B interstitial migration in Ta2N (P-31m, trigonal) (B sitting on an N site, N displaced, lowest-diffusivity direction, parallel to [001]) was studied in RPBE + harmonic transition-state theory on rescaled r2SCAN geometries and vibrations (remark: not checked against measurements; the lowest interstitial has a host atom off its site, which may take a high barrier to reach; in the undisturbed crystal it would dissolve less, bind to vacancies more strongly and perhaps move faster; reaching this path from the most stable site may cost more), where its log₁₀[D(100 °C)/(m² s⁻¹)] equals -51.4, its log₁₀[D(400 °C)/(m² s⁻¹)] equals -31.1, its log₁₀[D(800 °C)/(m² s⁻¹)] equals -21.7, its effective activation energy of diffusivity, −k_B d(ln D)/d(1/T), at 400 °C equals 3.37 eV and its log10 of the diffusion pre-exponential factor D_0 (m²/s) at 400 °C equals -5.8.
Within r2SCAN+rVV10 + harmonic transition-state theory on rescaled r2SCAN geometries and vibrations, S migration by the interstitial mechanism in Ni2Si (Pnma) (in the fastest direction, along [010]) (remark: not checked against measurements; the small cell strains the interstitial, raising its energy; the small cell strains the saddle, raising its energy; an unconverged hop may be higher; most of the impurity would be trapped at vacancies, so a measured diffusivity would be lower) is found to have a log₁₀[D(100 °C)/(m² s⁻¹)] of -8.9, a log₁₀[D(400 °C)/(m² s⁻¹)] of -8.0, a log₁₀[D(800 °C)/(m² s⁻¹)] of -7.7, an effective activation energy of diffusivity, −k_B d(ln D)/d(1/T), at 400 °C of 0.13 eV and a log10 of the diffusion pre-exponential factor D_0 (m²/s) at 400 °C of -7.0.
one additional C atom incorporated in an amorphous Ta4N matrix (average over structural realizations, tunnelling omitted) was studied in r2SCAN + harmonic transition-state theory (remark: not checked against measurements; a cell of the glass isn't fully settled; the settled glass's own saddles weren't calculated, which makes the barrier unsure; a most stable site has a host atom moved to another place, and a lower one may have been missed; the glass itself settled at a site, which makes this unsure; for H in metallic glasses such barriers are mostly above the measured ones; a learned potential made the glass; may be off by several orders of magnitude), where its common logarithm of the diffusion coefficient D (m² s⁻¹) at 25 °C equals -48.8, its common logarithm of the diffusion coefficient D (m² s⁻¹) at 100 °C equals -40.3 and its common logarithm of the diffusion coefficient D (m² s⁻¹) at 400 °C equals -25.2.
Within r2SCAN+rVV10 + harmonic transition-state theory on rescaled r2SCAN geometries and vibrations, Ar migration by the interstitial mechanism in RuSi (Pm-3m) (at rest Ar takes a site of Si and pushes that atom out) (remark: not checked against measurements; the small cell strains the interstitial, raising its energy; the small cell strains the saddle, raising its energy; most of the impurity would be trapped at vacancies, so a measured diffusivity would be lower) is found to have a log₁₀[D(100 °C)/(m² s⁻¹)] of -29.1, a log₁₀[D(400 °C)/(m² s⁻¹)] of -19.6, a log₁₀[D(800 °C)/(m² s⁻¹)] of -15.2, an effective activation energy of diffusivity, −k_B d(ln D)/d(1/T), at 400 °C of 1.58 eV and a log10 of the diffusion pre-exponential factor D_0 (m²/s) at 400 °C of -7.8.